At the DFT (PBEsol) level, the (100) Cs2TeCl4Br2 surface in I4/mmm (3.8 Å thick film) shows an ionization potential of 6.3 eV.
At the HISS level, the (110) ordered InP0.5Sb0.5 surface in I-42d (8.8 Å thick film) shows an ionization potential of 5.5 eV.
According to DFT (PBEsol), the (010) RhNbO4 surface in P2/c (17.1 Å thick film) has an ionization potential of 6.3 eV.
At the DFT (PBEsol) level, the (10-10) Be3ZnCd2Se3Te3 surface in P31m (6.1 Å thick film) shows an ionization potential of 5.7 eV.
At the r2SCAN meta-GGA level, the (11-20) CdZn4Se4Te surface in R3m (6.1 Å thick film) shows an ionization potential of 5.8 eV.
According to r2SCAN meta-GGA, the (11-20) In3Al2P4Sb surface in R3m (4.1 Å thick film) has an ionization potential of 5.7 eV.
According to HSE06 hybrid DFT, the (100) CaTiF6 surface in C2/m (12.3 Å thick film) has an ionization potential of 10.8 eV.
According to HISS, the (11-20) surface of CdHg2Zn2Se5 in R3m (4.2 Å film) has an ionization potential of 6.4 eV.